Simulation summary

compound	space group	theory	largest DMFT instantaneous on-site magnetic moment (z component) [Bohr magnetons]
Cu₃O₄	#2	r2SCAN+DMFT at 600 K, paramagnetic	0.86